First-principles data

With HSE06 on r2SCAN geometries, we obtain for an O atom (bonded to 2 Ga and 1 Zn at 1.77 to 1.94 Å) in low-density amorphous InGaZnO4 (5.24 g/cm³) (quenched sample no. 1, free of defects) (remark: such values missed their lab check; a learned potential made the glass) a C_Q (e²qQ/h) of ¹⁷O of 4.99 MHz.